At the r2SCAN meta-GGA level, the ZnB2O4 (100) surface (C2/c) (top layer B, then 2 O) shows an outward relaxation of surface B atoms relative to the slab center of -0.34 angstrom.

At the r2SCAN+rVV10 level, the InTeCl (110) surface (P2$_1$/c) (top layer Cl, then TeCl) shows an outward relaxation of surface Cl atoms relative to the slab center of 0.13 angstrom.

According to r2SCAN+rVV10, the (10-11) surface of SnGeTe2 (R-3m) (ending in half a plane of Sn over Te) has an outward relaxation of surface Sn atoms relative to the slab center of -0.24 angstrom.

According to r2SCAN meta-GGA, the (0001) surface of hcp Fe (P63/mmc) (ending in Fe over Fe) has an outward relaxation of surface Fe atoms relative to the slab center of -0.06 angstrom.

At the r2SCAN meta-GGA level, the (110) surface of L12 ScIr3 (Pm-3m) (ending in half a plane of Ir over ScIr) shows an outward relaxation of surface Ir atoms relative to the slab center of -0.21 angstrom.

At the r2SCAN meta-GGA level, the double perovskite LuBa$_2$SbO$_6$ (111) surface (top layer half a plane of Lu, then BaO$_3$) shows an outward relaxation of surface Lu atoms relative to the slab center of -0.25 angstrom.

According to r2SCAN+rVV10, the Sb$_2$Te$_2$S (010) surface (Pnma) (top layer Sb$_2$Te$_2$S, then Sb$_2$Te$_2$S) has an outward relaxation of surface Sb atoms relative to the slab center of -0.04 angstrom and an outward relaxation of surface S atoms relative to the slab center of 0.13 angstrom.

At the r2SCAN meta-GGA level, the RuAgO$_4$ (001) surface (I4$_1$/a) (top layer 2 O, then AgRu, pattern: 1 of 2 that end so) shows an outward relaxation of surface O atoms relative to the slab center of 0.08 angstrom.

At the r2SCAN meta-GGA level, the (10-1) surface of Zr2CoP (P21/m) (ending in 2 Zr over CoP) shows an outward relaxation of surface Zr atoms relative to the slab center of -0.10 angstrom.

At the r2SCAN meta-GGA level, the Th$_2$Ge (100) surface (I4/mcm) (top layer Th, then Ge) shows an outward relaxation of surface Th atoms relative to the slab center of -0.25 angstrom.

At the r2SCAN meta-GGA level, the (111) surface of B2 ZrCo (Pm-3m) (ending in half a plane of Co over Zr) shows an outward relaxation of surface Co atoms relative to the slab center of -0.54 angstrom.

At the r2SCAN meta-GGA level, the VCu$_2$KS$_4$ (010) surface (Ama2) (top layer S, then K) shows an outward relaxation of surface S atoms relative to the slab center of 0.02 angstrom.

According to r2SCAN+U, the (010) surface of ScMoO4 (Pbcn) (ending in 2 O over Mo) has an outward relaxation of surface O atoms relative to the slab center of 0.01 angstrom.

According to r2SCAN meta-GGA, the Y$_2$O$_2$CN$_2$ (0001) surface (P-3m1) (top layer O, then Y) has an outward relaxation of surface O atoms relative to the slab center of 0.04 angstrom.

At the r2SCAN meta-GGA level, the Sr$_6$Ge$_5$N$_2$ (001) surface (Pmmn) (top layer 2 Sr, then 2 Ge) shows an outward relaxation of surface Sr atoms relative to the slab center of 0.01 angstrom.

At the r2SCAN meta-GGA level, the Zr$_3$C$_2$S (0001) surface (P6$_3$/mmc) (top layer half a plane of S, then Zr) shows an outward relaxation of surface S atoms relative to the slab center of -0.12 angstrom.

At the r2SCAN meta-GGA level, the (010) surface of YNiAl4 (Cmcm) (ending in half a plane of Al over Al) shows an outward relaxation of surface Al atoms relative to the slab center of -0.28 angstrom.

At the r2SCAN meta-GGA level, the MgN$_2$O$_6$ (111) surface (Pa-3) (top layer 3 O, then N$_3$O$_3$) shows an outward relaxation of surface O atoms relative to the slab center of -0.79 angstrom.

According to r2SCAN meta-GGA, the (100) surface of Pd7Se2 (P21/c) (ending in Pd over Pd and Se) has an outward relaxation of surface Pd atoms relative to the slab center of -0.43 angstrom.

According to r2SCAN meta-GGA, the In$_7$SrK$_2$ (100) surface (Cmcm) (top layer In7SrK2, then In7SrK2) has an outward relaxation of surface Sr atoms relative to the slab center of -0.03 angstrom and an outward relaxation of surface K atoms relative to the slab center of 0.50 angstrom.

At the r2SCAN meta-GGA level, the (010) surface of Ca3InN3 (Cmcm) (ending in In over Ca2N3) shows an outward relaxation of surface In atoms relative to the slab center of -0.34 angstrom.

At the r2SCAN meta-GGA level, the (101) surface of tetragonal SiS2 (I-42d) (ending in half a plane of S over S and Si) shows an outward relaxation of surface S atoms relative to the slab center of 0.10 angstrom.

According to r2SCAN meta-GGA, the B (010) surface (Pnnm) (top layer B (out of 3 B), then 2 B (out of 3 B), 2 B, 2 B, 2 B, 2 B, 3 B, 3 B and 2 B) has an outward relaxation of surface B atoms relative to the slab center of -0.14 angstrom.

According to r2SCAN meta-GGA, the FeBiO$_4$ (110) surface (I4$_1$md) (top layer 2 O, then BiFe) has an outward relaxation of surface O atoms relative to the slab center of -0.02 angstrom.